dissociative electron attachment to gas-phase H2CS yielding S⁻ and CH2 was studied in PBE0-D3(BJ)//ωB97X-D3(BJ) (remark: not checked against measurements), where its thermodynamic threshold energy at 0 K equals 3.40 eV.
Within PBE0-D3(BJ)//ωB97X-D3(BJ), dissociative ionization of gaseous IrF2Cl into IrFCl + F⁺ + 2 e⁻ by electron impact (remark: not checked against measurements) is found to have a thermodynamic threshold energy at 0 K of 20.76 eV.
the gas-phase ion-pair formation e⁻ + Bi(SiH3)2 → Bi(SiH3)⁺ + SiH3⁻ + e⁻ was studied in ωB97M-V//ωB97X-D3(BJ) (remark: not checked against measurements), where its thermodynamic threshold energy at 0 K equals 8.11 eV.
Within B2GP-PLYP-D3(BJ)//ωB97X-D3(BJ), dissociative ionization of gaseous SrI2 into SrI + I⁺ + 2 e⁻ by electron impact (remark: not checked against measurements) is found to have a thermodynamic threshold energy at 0 K of 13.83 eV.
dissociative electron attachment to gas-phase SiH3OO yielding O⁻ and SiH3O (parent molecule: silylperoxyl radical) was studied in CCSD(T)//ωB97X-D3(BJ) (remark: not checked against measurements), where its thermodynamic threshold energy at 0 K equals 1.20 eV.
Within r²SCAN-D4//ωB97X-D3(BJ), the gas-phase dissociative ionization e⁻ + SiCl2(OSiMe3) → SiCl(OSiMe3) + Cl⁺ + 2 e⁻ (remark: not checked against measurements) is found to have a thermodynamic threshold energy at 0 K of 16.13 eV.
the gas-phase dissociative electron attachment e⁻ + Ta(NtBu)(NEt2)2 → Ta(NEt2)2 + NtBu⁻ was studied in B2GP-PLYP-D3(BJ)//ωB97X-D3(BJ) (remark: not checked against measurements), where its thermodynamic threshold energy at 0 K equals 5.93 eV.
Within r²SCAN-D4//ωB97X-D3(BJ), dissociative ionization of gaseous GeH2 into GeH + H⁺ + 2 e⁻ by electron impact (remark: not checked against measurements) is found to have a thermodynamic threshold energy at 0 K of 16.45 eV.
the gas-phase ion-pair formation e⁻ + InMe(NMe3) → InMe⁻ + NMe3⁺ + e⁻ was studied in CCSD(T)//ωB97X-D3(BJ) (remark: not checked against measurements), where its thermodynamic threshold energy at 0 K equals 8.17 eV.
Within PBE0-D3(BJ)//ωB97X-D3(BJ), the gas-phase dissociative ionization e⁻ + CBr2 → CBr + Br⁺ + 2 e⁻ is found to have a thermodynamic threshold energy at 0 K of 14.50 eV.
Within PBE0-D3(BJ)//ωB97X-D3(BJ), the gas-phase dissociative electron attachment e⁻ + SnH2(vinyl) → SnH(vinyl)⁻ + H (remark: not checked against measurements) is found to have a thermodynamic threshold energy at 0 K of 0.78 eV.
Within B2GP-PLYP-D3(BJ)//ωB97X-D3(BJ), electron-impact ion-pair formation from gas-phase Mo(CO)(N2) producing Mo(N2)⁻ and CO⁺ (remark: not checked against measurements; a ground state's spin is unsure) is found to have a thermodynamic threshold energy at 0 K of 14.72 eV.
Within B2GP-PLYP-D3(BJ)//ωB97X-D3(BJ), the gas-phase dissociative ionization e⁻ + TMDSO → CH3SiH(O)CH3 + SiHMe2⁺ + 2 e⁻ (parent molecule: 1,1,3,3-tetramethyldisiloxane) (remark: not checked against measurements) is found to have a thermodynamic threshold energy at 0 K of 12.45 eV.
dissociative ionization of gaseous SnFI into SnI + F⁺ + 2 e⁻ by electron impact was studied in CCSD(T)//ωB97X-D3(BJ) (remark: not checked against measurements), where its thermodynamic threshold energy at 0 K equals 22.30 eV.
the reaction WFCl5(g) + e⁻ → WFCl4⁻(g) + Cl(g) was studied in B2GP-PLYP-D3(BJ)//ωB97X-D3(BJ) (remark: not checked against measurements), where its thermodynamic threshold energy at 0 K equals -0.72 eV.
the gas-phase ion-pair formation e⁻ + dmamp → (CH3)2NCH2C(O)CH3⁺ + CH3⁻ + e⁻ (parent molecule: 1-dimethylamino-2-methyl-2-propoxyl radical) was studied in ωB97M-V//ωB97X-D3(BJ) (remark: not checked against measurements), where its thermodynamic threshold energy at 0 K equals 7.76 eV.